Computed values

We ran DFT-PBEsol on the Ru-Ag-Co compound RuAg3Co2 (P3m1, no. 156) and found that its formation energy per atom is 0.27 eV atom⁻¹.

When the Mg-Sc-Al compound MgScAl6 (P4/mmm, no. 123) is calculated with DFT (LDA) (remark: doubtful: it includes the strain energy of another functional's geometry), the formation energy per atom is -0.22 eV atom⁻¹.

When ordered Cs0.5Rb0.5H (P4/mmm, no. 123) is calculated with PET-MAD-S 1.6 (machine-learned potential), the formation energy per atom is -0.21 eV atom⁻¹.

We ran WC on BaMoPO6 (P312, no. 149) (remark: doubtful: it includes the strain energy of another functional's geometry) and found that its formation energy per atom is -2.35 eV atom⁻¹.